First-principles data

compound  symmetry  system  method  result
wurtzite aluminum nitride  -  Mn_i defect  DD-RSH-CAM  transition level above valence band (0/-1) 6.19 eV; transition level below conduction band (0/-1) 0.28 eV
Ca2SiF8  C2/m  (110) surface, ending in F over Ca, from the bulk band edges  DFT-HSE06  electron affinity -0.86 eV
hexagonal nickel nitride  -  (11-21)-oriented surface, terminated by N over 3 Ni and, on the other side, terminated by 3 Ni over N  DFT-r2SCAN  mean surface energy 1.73 J/m²; mean tensile surface stress averaged over directions 2.3 N/m
MoAl4  Cm  (001)-oriented surface, terminated by Al over Mo and, on the other side, terminated by 2 Al over 2 Al  DFT-r2SCAN  mean surface energy 1.77 J/m²; mean tensile surface stress averaged over directions 0.8 N/m